Calculated properties

Formula & Symmetry & Case & Theory & Result & measured \\
\hline
monoclinic CoPdNi2Si4 & Pm & +1.5% biaxial strain in the (001) plane & r2SCAN meta-GGA & electronic density of states near the Fermi level (within about 0.2 eV) 0.251 states/eV per atom; E_strain 5.142 meV/atom; average in-plane stress (tensile positive) 4.394 GPa & - \\
monoclinic Hf2Co3Ni4 & C2/m & - & PBEsol+SOC & electronic density of states near the Fermi level (within about 0.2 eV) 0.949 states/eV per atom; highest spin moment of any atom 1.031 μ_B; max. abs. orbital moment on a single atom 0.065 μ_B & - \\
rhombohedral Li2CaAg2As2 & R-3m & +1.5% uniaxial strain along [0001], other dimensions held & r2SCAN meta-GGA & electronic density of states near the Fermi level (within about 0.2 eV) 0.076 states/eV per atom; E_strain 0.948 meV/atom; longitudinal stress in uniaxial tension (+) or compression (−) 1.184 GPa & - \\
B2 CoFe & Pm-3m & +4.5% biaxial strain in the (110) plane, other dimensions held & HSEsol & electronic density of states near the Fermi level (within about 0.2 eV) 0.135 states/eV per atom; near-EF spin polarization 79.44 %; highest spin moment of any atom 3.350 μ_B & unstrained CoFe (Pm-3m): ordered moment = 2.9 μB (for Fe, ordered alloy, neutron diffraction and magnetometer) \\